First-principles data

formula  system  method  remark  result
fluorinated rutile TiO2(110), with 5.2 terminal F and 5.2 bridging F per nm²  surface F atom (bonded to Ti; level with the surface's top heavy atom; one of 6 alike)  PBEsol ΔSCF on r2SCAN+rVV10 geometries  its lab check passed, but had no case like this; one of several forms of this termination; the surface is metastable, as it has a lower form  F 1s BE (vs. E$_{vac}$, one-point calibration to experiment) 690.65 eV
hydroxylated monoclinic HfO2(-111), with 2.3 terminal OH and 2.3 bridging OH per nm²  F atom (bonded to Hf of the surface) of reacted ClF3 (split into ClF2 (on Hf) and F (on Hf)), coverage 0.76 per nm²  PBEsol ΔSCF on r2SCAN+rVV10 geometries  its lab check passed, but had no case like this; other products may be lower  F 1s BE (vs. E$_{vac}$ of the adsorbate-free surface, one-point calibration to experiment) 689.01 eV
Mo(110) surface with a 1/2 ML (2×1) oxygen overlayer in threefold sites  F atom (bonded to 2 Mo of the surface; F-surface Mo 2.08 to 2.20 Å) of reacted NF3 (split into N (on Mo) and 3 × F (on Mo)), θ = 0.89 nm⁻²  PBEsol ΔSCF on r2SCAN+rVV10 geometries  its lab check passed, but had no case like this; other products may be lower  F 1s BE (vs. E$_{F}$, one-point calibration to experiment) 683.59 eV
(0001)-oriented α-Al$_{2}$O$_{3}$ with its surface hydroxylated to 15.3 bridging OH per nm²  F atom (in F3Sn; bonded to Sn; accepting an H bond from O; one of 3 alike) of reacted SnF4 (split into F3HOSn (with OH from the slab, on O) and F (on Al)), θ = 0.73 nm⁻²  HSE06 ΔSCF on r2SCAN+rVV10 geometries  its lab check passed, but had no case like this; other products may be lower  F 1s BE (vs. E$_{vac}$ of the adsorbate-free surface, one-point calibration to experiment) 689.31 eV
amorphous SiO$_{2}$ with 4.1 Si-CH$_{3}$ groups/nm²  F atom (bonded to Si of the surface) of reacted hexafluorobutadiene (split into C5H3F5 (with CH3 from the slab, with no bond to the surface) and F (on Si)), θ = 0.69 nm⁻²  PBEsol ΔSCF on r2SCAN+rVV10 geometries  its lab check passed, but had no case like this; one small patch, and a learned potential made the glass; other products may be lower  F 1s BE (vs. E$_{vac}$ of the adsorbate-free surface, one-point calibration to experiment) 692.27 eV
bare a-InGaZnO$_{4}$ surface  F atom (bonded to Ga of the surface; F-surface Ga 1.74 Å) of reacted XeF2 (split into Xe (on Zn) and 2 × F (on Ga)), θ = 0.86 nm⁻²  r2SCAN ΔSCF on r2SCAN+rVV10 geometries  its lab check passed, but had no case like this; one small patch, and a learned potential made the glass; other products may be lower  F 1s BE (vs. E$_{vac}$ of the adsorbate-free surface, one-point calibration to experiment) 690.21 eV
F-covered Si(100)-p(2×1) with all dimers doubly occupied (one F per dimer Si)  surface F atom (bonded to Hf of the adsorbate; 0.2 Å below the adsorbate-free surface's top heavy atom) beside reacted HfCl4 (split into Cl3FHf (with F from the slab, on F) and Cl (on Si)), θ = 0.85 nm⁻²  HSE06 ΔSCF on r2SCAN+rVV10 geometries  its lab check passed, but had no case like this; other products may be lower  F 1s BE (vs. E$_{vac}$ of the adsorbate-free surface, one-point calibration to experiment) 690.72 eV
Rh(111) (clean surface)  F atom (in F5Mo; bonded to Mo) of the adsorbed product of the step MoF6 → MoF5* + F*, θ = 1.01 nm⁻²  r2SCAN ΔSCF on r2SCAN+rVV10 geometries  its lab check passed, but had no case like this; the product may have lower forms  F 1s BE (vs. E$_{F}$, one-point calibration to experiment) 683.86 eV